Simulation summary

When rutile GeO2 [P42/mnm] (at 9 GPa) is calculated with rigid-ion Morse (force field), the lowest optical phonon at the zone centre (negative if imaginary) is 227.8 cm⁻¹.
When ordered YSc0.5Ga0.5N2 [No. 10] is calculated with PET-OMAD-S+D3(BJ) (machine-learned potential), the shear modulus (Hill average) is 103.3 GPa, the Young's modulus (Hill average) is 259.9 GPa, the Poisson's ratio (Hill average) is 0.258, the longitudinal speed of sound in a polycrystal is 7.263 km/s, the transverse speed of sound in a polycrystal is 4.149 km/s and the elastic Debye temperature is 598.7 K.
Measurements on unstrained RbGeBr3 (perovskite) find a band gap of 2.74 eV. We ran LDA on RbGeBr3 [No. 221] (on the lattice of RbSnBr3) and found that its computed band gap is 0.9 eV.
When a nanosheet of SnO (tin oxide) is calculated with PBEsol, the ionization energy is 5.5 eV.